V54Be (space group P4/mmm), no spin by r2SCAN meta-GGA → V/N 13.2 Å³/atom
ordered In$_{0.25}$Ga$_{0.75}$N (space group Cm), chromium-for-gallium substitution by the study of a defect (r2SCAN, against HSE06's band edges) → defect formation energy E$_f$ (E$_F$ at midgap, most favorable chemical potentials) 0.54 eV, ΔH$_f$ of the defect at E$_F$ = E$_{VBM}$ + E$_g$/2 on its energetically preferred site, in its most favorable growth limit 0.45 eV
AlAg$_2$Sr$_2$ (space group Fdd2), (011)-oriented surface by GGA-PBEsol → E$_{surf}$ 0.67 J m⁻²
TlHg$_5$Dy$_3$ (space group P6$_3$/mcm), (10-10)-oriented surface by RPBE → H adsorption energy (RPBE) -0.41 eV